Computed values

monoclinic TaNbO5 (Cm, No. 8), (010) face, thickness t = 7.7 Å / PBE0@PBE / E_vac − E_VBM 8.1 eV
MgHfB4 (Pmmm) / PBEsol / D(E) averaged from about 0.4 eV below to about 0.4 eV above EF 0.216 states/eV per atom
trigonal SnPb2Si3Ge6 (P31m, No. 157), neutral lead monovacancy, cell size N_atoms = 36 / HSE03 / maximum spin magnetic moment on a single atom 0.053 μ_B
rhombohedral PdAu (R-3m, No. 166), (11-20) face, thickness t = 7.2 Å / PET-MAD-S 1.6 (machine-learned potential) / γ_surf 1.4 J m-2
triclinic Cs3KTl4O4 (P1, No. 1) / r2SCAN / mean atomic volume 28 Å3/atom
orthorhombic SnGeO4 (Cmmm, No. 65), (010) face, thickness t = 6.6 Å / LDA / E_vac − E_CBM 6.7 eV
monoclinic SnGe5N8 (Pm, No. 6), neutral germanium monovacancy (site 4 of 5), cell size N_atoms = 28 / r2SCAN / total magnetic moment per cell 4 μ_B
α-Ta2C, (10-10) face, thickness t = 8.1 Å / PBEsol / electron work function 3.2 eV
orthorhombic Mg5Zn2Se7 (Immm, No. 71) / r2SCAN (remark: doubtful) / hole effective mass mh* harmonically averaged over directions 0.529 m_0
tetragonal LiPt3CdZn3 (P-4m2, No. 115), neutral zinc monovacancy (next to 4 Cd, 4 Pt and 4 Zn), 32-atom supercell, referenced to the pure elements / LDA (remark: doubtful: it includes the strain energy of another functional's geometry) / formation energy 0.9 eV
tetragonal SnPbS2 (P4/mmm, No. 123), (110) face, thickness t = 11.8 Å / PW91 (remark: doubtful: it includes the strain energy of another functional's geometry) / γ_surf 0.1 J m-2
monoclinic SnGe4STe4 (Cm, No. 8), neutral tin-on-germanium antisite defect (site 4 of 4), 30-atom supercell, referenced to the pure elements / rVV10 / formation energy -0.3 eV
orthorhombic ZrNiGe2 (Pmn21, No. 31), (100) face, thickness t = 5.9 Å / SevenNet-0 (machine-learned potential) / γ_surf 1.2 J m-2
HfTiO4 (I41md) / PBEsol0 / calculated E_gap 4.7 eV; vs measured: HfTiO4 (orthorhombic, Pbcn): optical gap = 3.42 eV (nanostructure, nanocrystalline sputtered film, allowed indirect transition, optical transmission)
tetragonal GaAl2P3 (I-4m2, No. 119), (100) face, thickness t = 3.9 Å / LDA (remark: doubtful: it includes the strain energy of another functional's geometry) / γ_surf 0.8 J m-2
Al2AsSb (Cm), (010) surface, 5.3 Å film / PBEsol / D(E) averaged from about 0.2 eV below to about 0.2 eV above EF 0.259 states/eV per atom
orthorhombic AgInSn (Amm2, No. 38) / PBEsol / mean Fermi velocity ⟨vF⟩ 11.09 10⁵ m/s
monoclinic AlB5N6 (Cm, No. 8), phosphorus substituting for nitrogen (site 3 of 6), 1/24 substitution / LDA / substitution energy E_sub 4.9 eV
zinc-blende HfC (F-43m, No. 216), (110) face, thickness t = 7.1 Å / LDA / E_vac − E_CBM 2.9 eV
tetragonal Ga2AlP3 (I-4m2, No. 119), (100) face, thickness t = 7.7 Å / SevenNet-l3i5 (machine-learned potential) / γ_surf 0.8 J m-2
rhombohedral AgSnSe2 (R-3m, No. 166) / PET-MAD-S 1.6 (machine-learned potential) / mean atomic volume 23 Å3/atom
tetragonal Co2CdSi (P4/mmm, No. 123) / SevenNet-0 (machine-learned potential) / mean atomic volume 13 Å3/atom
tetragonal Ta2Si (I4/mcm, No. 140), neutral tantalum-on-silicon antisite defect, cell size N_atoms = 24 / PBE / D(E) averaged from about 0.4 eV below to about 0.4 eV above EF 0.734 states/eV per atom
hexagonal Ba2Li2CS (P-6m2, No. 187), neutral carbon monovacancy, cell size N_atoms = 24 / PBEsol (remark: doubtful: the moment doesn't fit the electron count, so bands are partly filled on this k-mesh) / calculated gap between the highest occupied and lowest unoccupied levels 0.000 eV